Calculated properties

hydroxylated monoclinic HfO2(-111) slab carrying 2.3 bridging and 2.3 terminal OH groups per square nanometer, band of the Hf-O stretch of OH bonded to Hf (mixed with the torsion of OH bonded to Hf; one mode per cell) at the reacting site before the step OH* + EtSH → SEt* + H2O, cell area 1.3 nm²
functional: DFT (PBEsol)
remark: not checked against measurements; rough, from few k-points
IIR per cell (in-plane, x + y): 26 km/mol

amorphous SiO2 bearing 4.1 OH groups per square nanometer, C atom (in C8H11O2Si; bonded to 3 H and O; one of 2 alike) of the adsorbed product of the step O-H* + SiPh(OMe)3 → O-SiPh(OMe)2* + MeOH, adsorbed at an areal density of 0.69/nm²
functional: r2SCAN ΔSCF on r2SCAN+rVV10 geometries
remark: not checked against measurements; one small patch, and a learned potential made the glass; the surface is metastable, as it has a lower form; the product may have lower forms
core-level C 1s binding-energy shift (relative to C bonded to 3 H and O in gaseous SiPh(OMe)3): 0.25 eV
initial-state part of the C 1s shift (relative to C bonded to 3 H and O in gaseous SiPh(OMe)3): 0.76 eV
final-state (screening) part of the C 1s shift (relative to C bonded to 3 H and O in gaseous SiPh(OMe)3): -0.51 eV

OH adsorbed on diamond(100)-(2×1), with one H on each dimer atom, coverage 0.99 per nm², reacted: OH2 (with H from the surface, unbound)
functional: r2SCAN+rVV10
remark: not checked against measurements
reactive adsorption energy from the gas (negative if exothermic): -1.04 eV

BeO (beryllium oxide) in P6_3mc, hexagonal, (11-20) prismatic stacking fault, 1/2[1-101] shift, periodic faults 30 Å apart
functional: HSE06 on r2SCAN geometries
remark: not checked against measurements
calculated band gap reduction: 0.309 eV
ΔE_VBM (E_VBM minus that of the perfect crystal): 0.040 eV
CBM shift relative to the perfect crystal: -0.269 eV
calculated Eg without the fault: 9.564 eV

Ru(C2H5)F4(ads) on RuAl(100) with Al termination
functional: rev-vdW-DF2
shortest Ru–Al bond length between adsorbate and surface: 2.73 Å
shortest F–Al bond length between adsorbate and surface: 1.78 Å
Ru–C bond distance in the adsorbate: 2.07 Å
C–C bond length in the adsorbate: 1.51 Å
Ru–F bond distance in the adsorbate: 2.14 Å

reaction Ni(dmap)* → Ni* + dmap* on Si-terminated NiSi2(111), dmap: 1-dimethylamino-2-propoxide
functional: optB88-vdW//rev-vdW-DF2
remark: the same calculation in rev-vdW-DF2 missed its lab check; no saddle was found on the path
activation energy along the proposed path, from the adsorbed reactant: 0.56 eV

(111) superlattice composed of the perovskites SrTiO3 and BaTiO3, 3 and 1 cation planes in turn, stress-free, space group Cm
functional: r2SCAN+rVV10
remark: not checked against measurements
maximum displacement of oxygen atoms from their ideal sites: 0.04 Å

amorphous phase of InGaZnO4 (3 K/ps quench), Ga atom (bonded to 4 O; 3.76 Å from the defect) at an O vacancy (charge 0; the missing O was bonded to 3 In; nearest metals In at 1.9 Å, In at 2.0 Å, In at 2.1 Å, Zn at 2.9 Å and Ga at 3.4 Å)
functional: DFT (r2SCAN)
remark: such values missed their lab check; a learned potential made the glass
⁷¹Ga quadrupolar coupling constant C_Q: -18.3 MHz
η (EFG): 0.60

the gas-phase dissociative ionization e⁻ + OsOCl4 → OsOCl3 + Cl⁺ + 2 e⁻
functional: ωB97M-V//ωB97X-D3(BJ)
remark: not checked against measurements
thermodynamic energy threshold E_thr at 0 K: 15.22 eV

amorphous InGaZnO_x (In/Ga/Zn molar ratio 2/1/1), In atom (with a share of the trapped electrons; neighbours O at 2.11, 2.20, 2.32 and 2.56 Å; nearest metal In at 2.90 Å; 4.99 Å from the defect) at an O vacancy holding one H (charge -1; as H on metal; the missing O was bonded to 3 In and 1 Zn; nearest metals Zn at 1.9 Å, In at 2.2 Å, In at 2.2 Å, In at 2.8 Å and Zn at 3.5 Å)
functional: DFT (r2SCAN)
remark: such values missed their lab check, which had only other elements; a learned potential made the glass; it may ionize in a larger cell; metals trap two of the electrons, and in HSE06 such forms are almost never as stable as charge +1
quadrupole coupling constant C_Q of ¹¹⁵In: -335 MHz
η (EFG): 0.53

P on As's site in free-standing monolayer arsenene (buckled honeycomb)
functional: r2SCAN+rVV10
remark: not checked against measurements
formation energy when neutral (from black P and solid As): 0.11 eV
formation energy when neutral (with As from the monolayer itself and the rest from the elements): 0.20 eV

loss of one Cl atom from adsorbed BH2Cl to the Ir(111) surface, leaving BH2* and Cl*
functional: rev-vdW-DF2
remark: the barrier may be far too high, as the path may not begin at the reactant's lowest pose; further bonds break past the saddle
length of the breaking B-Cl bond in the transition state: 2.60 Å
abs(ν_imag) at the TS, rigid slab: 53 cm⁻¹
net adsorbate charge at the transition state from Bader analysis: -0.13 e
ΔZPE‡ (forward): 0.00 eV